Computed values

Crystal & Case & Method & Remark & Result \\
\hline
amorphous InGaZnO₄ with a surface OH density of 6.9 nm⁻² & surface Zn atom (bonded to 3 O, and to Cl of the adsorbate; 0.8 Å below the adsorbate-free surface's top heavy atom) beside intact adsorbed Si2Cl6, areal coverage of 0.86 per square nanometer & r2SCAN ΔSCF on r2SCAN+rVV10 geometries & its lab check passed, but had no case like this; one small patch, and a learned potential made the glass; the surface is metastable, as it has a lower form; at best metastable, as a reacted form is lower; a bond of the surface opens & ΔBE(Zn 2p3/2) vs. the substrate peak 0.92 eV; Zn 2p3/2 initial-state shift vs. the substrate line 0.72 eV; core-hole screening contribution to the Zn 2p3/2 BE shift relative to the substrate signal 0.20 eV \\
fluorinated wurtzite ZnO(10-10), with 11.9 F per nm² & surface Zn atom (bonded to 2 O and 2 F; 1.2 Å below the surface's top heavy atom; one of 4 alike) & HSE06 ΔSCF on r2SCAN+rVV10 geometries & its lab check passed, but had no case like this; the surface is metastable, as it has a lower form & ΔBE(Zn 2p3/2) vs. the substrate peak 0.27 eV \\
β-Si₃N₄(0001) slab terminated by 6.0 NH₂ and 6.0 NH per square nanometer of surface & Zn atom (in C2H5Zn; bonded to C, and to 2 N of the surface) of the adsorbed product of the step N-H* + ZnEt2 → N-ZnEt* + C2H6, areal coverage of 0.67 per square nanometer & PBEsol ΔSCF on r2SCAN+rVV10 geometries & not checked against measurements; the product may have lower forms & core-level Zn 2p3/2 binding-energy shift (relative to Zn bonded to 2 C in gaseous ZnEt2) -3.11 eV \\
hydroxylated α-Al₂O₃(0001) termination with 15.3 μ-OH/nm² & Zn atom (bonded to 2 C, and to O of the surface) of intact adsorbed ZnEt2, areal coverage of 0.73 per square nanometer & HSE06 ΔSCF on r2SCAN+rVV10 geometries & not checked against measurements & core-level Zn 2p3/2 binding-energy shift (relative to Zn bonded to 2 C in gaseous ZnEt2) -2.39 eV \\
clean RuAl(110) & Zn atom (in C2H5Zn; bonded to C, and to 2 Ru of the surface) of reacted ZnEt2 (split into C2H5Zn (on Ru) and C2H5 (on Ru)), areal coverage of 1.00 per square nanometer & RPBE ΔSCF on r2SCAN+rVV10 geometries & not checked against measurements; other products may be lower & core-level Zn 2p3/2 binding-energy shift (relative to Zn bonded to 2 C in gaseous ZnEt2, after adding the adsorbate-free surface's work function) -2.82 eV \\